Computed values

crystal	symmetry	system	method	remark	result	measured
LaNi$_3$Zn$_2$	Cmcm, orthorhombic	(110)-oriented surface, d$_{slab}$ = 6.1 Å	r2SCAN meta-GGA	-	mean nearest-neighbor separation 2.426 Å; height difference between the highest and lowest nuclei in the film 5.164 Å; shortest interatomic distance 2.268 Å	-
rock-salt AlN	-	Zn-on-Al substitution, 1-in-16 replacement	HSE06 hybrid DFT	-	calculated widest gap in the density of states around E$_F$ 5.537 eV; calculated energy separation between the highest filled and lowest empty states 0.000 eV; largest local magnetic moment (spin contribution) 0.061 μB	undoped AlN (2H, P63mc): band gap = 6.2 eV (300 K)
Ge-III	-	-	WC	-	calculated widest gap in the density of states around E$_F$ 0.425 eV; calculated energy separation between the highest filled and lowest empty states 0.425 eV	-
CsBr	P63/mmc	(10-10) surface, 12.9 Å film	WC	-	ionization potential (IP) 4.67 eV	CsBr (Pm-3m): ionisation energy = 7.29 eV (photoelectric threshold)
Ca$_6$Sn$_2$NS	Fm$\bar{3}$m, cubic	Al-on-Sn substitution, 1-in-8 replacement	r2SCAN meta-GGA	-	density of states N(E) averaged over approximately E$_F$ ± 0.4 eV 0.470 states/eV per atom	-
Pb$_2$HgO$_2$Cl$_2$	C2/m, monoclinic	(010)-oriented surface, d$_{slab}$ = 7.8 Å	HSE06 hybrid DFT	-	calculated energy band gap 3.74 eV	-
CaLaSe$_2$	I4$_1$/amd, tetragonal	(001)-oriented surface, d$_{slab}$ = 14.8 Å	DFT (PBEsol)	doubtful: the k-mesh, or the interpolation on it, may be too coarse	density of states N(E) averaged over approximately E$_F$ ± 0.2 eV 0.362 states/eV per atom	-
Fr$_2$Pd$_3$Te$_4$	Fmmm, orthorhombic	Cs-on-Fr substitution, 1-in-8 replacement	r²SCANh+SOC	-	calculated widest gap in the density of states around E$_F$ 1.333 eV; calculated energy separation between the highest filled and lowest empty states 1.333 eV	-
Ta$_3$NbN$_4$O$_4$	C2, monoclinic	-	r2SCAN meta-GGA	-	bulk modulus 216 GPa	-
CdHg3S4	Pmn21	Au substituting for Cd, 1 in 4	r2SCAN meta-GGA	-	ΔE$_{sub}$ 2.47 eV	-
Ti6Ga2N	P4/mmm	-	rev-vdW-DF2	-	density of states N(E) averaged over approximately E$_F$ ± 0.4 eV 1.079 states/eV per atom	-
PbBiO$_2$F	P2$_1$/m, monoclinic	(001)-oriented surface, d$_{slab}$ = 14.4 Å	HSE06 hybrid DFT	-	ionization potential (IP) 5.16 eV	-
Cs$_5$HF$_4$	I4/m, tetragonal	(110)-oriented surface, d$_{slab}$ = 13.4 Å	HSE06 hybrid DFT	-	conduction band minimum below the vacuum level 0.51 eV	-
Mn$_2$CoIrNi$_5$	Cm, monoclinic	-	DFT-LDA	-	total magnetic moment per atom 1.07 μB/atom	-
SrNbIr	P4/nmm	-	PET-OMat-S (machine-learned potential)	-	atomic volume 26.0 Å^3/atom	-
RuN$_2$	Pnnm, orthorhombic	(100)-oriented surface, d$_{slab}$ = 6.1 Å	DFT (PBEsol)	-	density of states N(E) averaged over approximately E$_F$ ± 0.2 eV 0.874 states/eV per atom	-
Sr$_2$Pd$_4$GeAs$_3$	P$\bar{4}$m2, tetragonal	neutral vacant Pd site (site 3 of 3), 30-atom supercell, elemental reference states	r2SCAN meta-GGA	-	formation enthalpy 1.37 eV	-
MgY$_2$Pt$_3$Ge$_4$	P$\bar{4}$m2, tetragonal	neutral vacant Y site, 30-atom supercell, elemental reference states	MS-B86bl	doubtful: it includes the strain energy of another functional's geometry	formation enthalpy 4.51 eV	-
Pd$_7$SnSb$_2$	Fmmm, orthorhombic	Cd-on-Sb substitution, 1-in-6 replacement	PET-OMat-S (machine-learned potential)	-	ΔE$_{sub}$ 0.61 eV	-
Ba$_4$TeI$_4$	C2/m, monoclinic	(010)-oriented surface, d$_{slab}$ = 4.9 Å	WC	doubtful: it includes the strain energy of another functional's geometry	surface formation energy 0.31 J/m2	-
Ti$_5$TaCo$_6$	Cmmm, orthorhombic	-	MACE-MPA-0 (machine-learned potential)	-	atomic volume 13.5 Å^3/atom	-
AgInSe$_2$	-	slab model of the (11$\bar{2}$0) surface, around 9 Å in thickness, indices relative to the ordered structure's axes	BEEF-vdW	-	ionization potential (IP) 5.68 eV	-
Ba$_4$Cu$_3$O$_6$Se	Im$\bar{3}$m, cubic	-	DFT (PBEsol)	-	density of states N(E) averaged over approximately E$_F$ ± 0.4 eV 0.166 states/eV per atom	-
Ru$_2$PtNiAl$_4$	R$\bar{3}$m, rhombohedral	(11$\bar{2}$0)-oriented surface, d$_{slab}$ = 10.5 Å	HSE06 hybrid DFT	-	E$_{vac}$ − E$_F$ 4.91 eV	-
BaLa$_2$O$_2$	I4/mmm, tetragonal	(101)-oriented surface, d$_{slab}$ = 4.1 Å	MACE-MPA-0 (machine-learned potential)	-	surface formation energy 0.41 J/m2	-
MgZnS2	Cm	-	r2SCAN meta-GGA	-	G$_{Hill}$ 26.85 GPa; Hill-averaged Young's modulus 71.27 GPa; Voigt-Reuss-Hill Poisson ratio ν$_{VRH}$ 0.327; longitudinal wave speed c$_L$ in a polycrystal 5.869 km/s; isotropic aggregate V$_S$ 2.973 km/s; Debye characteristic temperature from elastic data 359.5 K	-
Te4O4Se3S	Cm	-	r²SCAN+D3(BJ)	-	conduction-band effective mass 0.25 m₀	-
La6GeTe3S2	C2/m	Se substituting for Te (site 2 of 2), 1 in 9	DFT (PBEsol)	-	ΔE$_{sub}$ -0.67 eV	-
Y$_2$H$_2$BrI$_3$	P3m1, trigonal	-	HSE06+D3(BJ)	-	calculated widest gap in the density of states around E$_F$ 3.821 eV; calculated energy separation between the highest filled and lowest empty states 3.821 eV	-
NpSi2	C2/c	Nb substituting for Np, 1 in 8	vdW-DF2	-	density of states N(E) averaged over approximately E$_F$ ± 0.4 eV 1.223 states/eV per atom; electron spin polarization in an energy window around E$_F$ 4.74 %; total magnetic moment per cell 3.936 μB; largest local magnetic moment (spin contribution) 3.588 μB	-
Mg$_7$Pd$_2$Ag	P3m1, trigonal	-	DFT (PBEsol)	-	atomic volume 20.0 Å^3/atom	-
MnPd$_9$Au$_2$	P4/mmm, tetragonal	Ni-on-Au substitution, 1-in-8 replacement	r2SCAN meta-GGA	-	ΔE$_{sub}$ 0.42 eV	-